First-principles data

Pt (platinum) (space group Fm$\bar{3}$m, cubic), open [11$\bar{2}$] step on the (111) surface, obtained from the unreconstructed stepped (243) surface with single-layer steps and 8.3 Å terraces by PBEsol -> relaxation-induced lowering of the step energy E$_{step}$ per repeat unit along the edge 436 meV, additional missing neighbours per period along the step compared with the terraces (within 3.32 Å) 4, period along the step edge 4.80 Å, step height 2.26 Å